Crystal & Symmetry & Theory & Result \\
\hline
Sc2ZrPt2 & P4/mbm & DFT-r2SCAN & plasma frequency 3.11 eV; rms Fermi velocity 2.89 ×10⁵ m/s; resistivity times mean free path 15.5 ×10⁻¹⁶ Ω m²; lowest plasma frequency 3.03 eV; highest plasma frequency 3.27 eV; resistivity times mean free path along best axis 13.8 ×10⁻¹⁶ Ω m² \\
In₂CuS₄ & I4̄, tetragonal & DFT-r2SCAN & nearest neighbours (Cu–S) 2.28 Å; nearest neighbours (In–S) 2.48 Å \\